Li4MgAs2 (R3m)
functional: r2SCAN
atomic volume: 17 Å³/atom

SmRhTe (F-43m)
functional: PBE
atomic volume: 24 Å³/atom

zinc gallium telluride (I-42m)
functional: r²SCAN+rVV10
density ρ: 5.67 g/cc
energy relative to competing phases: 7 meV/atom
cohesive energy: 2.98 eV per atom
measured: ZnGa2Te4 (phase not stated): density = 5.67 g/cm³ (structure assignment uncertain)

NaMnF5 (C2/m)
functional: r2SCAN
atomic volume: 13 Å³/atom

CsNp2O7 (P4/nmm)
functional: r2SCAN
atomic volume: 18 Å³/atom

CrPSe3 (C2/m)
functional: r²SCAN+rVV10
net spin moment: 0.6 μB per atom

LiNiN (P2_1/c)
functional: HSE06
calculated direct band gap: 1.52 eV

Rh3In2S2 (R-3m)
functional: r2SCAN
ΔE_f: -0.6 eV per atom